Simulation summary

We ran HSE06+D3(BJ) on Hf3S3SeTe2 (P31m) (+2.25% shear strain between [11-20] and [0001]) and found that its calculated smallest direct gap is 1.566 eV, its energy relative to the unstrained cell is 0.603 meV/atom and its shear stress is 0.345 GPa.

When ZrTiSnSe6 (zirconium titanium tin selenide) (P3m1) is calculated with GAM (remark: doubtful: the gap is so narrow that the bands may be crossed or inverted), the calculated smallest direct gap is 0.208 eV.

When Zn2CdS2Se (I-4m2) (at 1 GPa) is calculated with DFT-PBEsol, the calculated smallest direct gap is 1.294 eV.

When AlBP2 (R3m) (at 4 GPa) is calculated with WC, the calculated smallest direct gap is 1.548 eV.